According to RPBE//r²SCAN+rVV10, the reaction I* + H* → HI(g) (recombinative desorption) at an adatom and the nearest rest atom (Ge-I and Ge-H) on Ge(111)-2×2 adatom surface, otherwise clean (1.66 nm² supercell) (remark: r2SCAN+rVV10 missed its lab check on barriers; no saddle was found) has a forward activation energy of 1.24 eV. At the HSE06-D3(BJ)//r²SCAN+rVV10 level, the etch step (*O)3Si(OH) + HF(g) + NH3(g) → (*O)3SiF + H2O(g) + NH3(g) (HF replacing OH, with NH3 as the proton's relay) on (10-10) α-quartz SiO2 bearing 7.6 vicinal OH groups per nm² (cell area 1.31 nm²) (remark: r2SCAN+rVV10 missed its lab check on barriers; a higher saddle may lie on the way; a proton is already shared or passed in the adsorbed state; the saddle covers only a later part of the step) shows an intrinsic activation barrier (referenced to the adsorbed reactants) of 1.28 eV and an effective activation energy Ea,eff (largest rise from any state to any subsequent state, desorption included) of 1.78 eV. At the r²SCAN+rVV10 level, the reaction AsH3(g) → AsH2* + H* (dissociative adsorption) at two top atoms that face each other across a trough (bare Si and bare Si) on otherwise H-covered Si(110) (1.25 nm² cell) (remark: this method missed its lab check on barriers; no saddle was found; the barrier from the intact adsorbed state is unknown) shows an activation energy relative to the initial point of the path of 0.00 eV. At the rev-vdW-DF2//r²SCAN+rVV10 level, the reaction N-WCl4* + NH3 + NH3 → N-WCl3(NH2)* + NH3·HCl (co-reactant's ligand exchange; following N-H* + WCl5 → N-WCl4* + HCl; the grafted W is bonded to one N of the surface; one surface proton has also moved) on β-Si3N4(0001) surface with 6.0 NH2/nm² and 6.0 NH/nm² (1.50 nm² supercell) (remark: r2SCAN+rVV10 missed its lab check on barriers) shows a transition-state energy relative to the adsorbed state of 1.06 eV, a transition-state energy relative to the separated reactants of -0.18 eV and a reverse activation energy from an intermediate of 0.56 eV.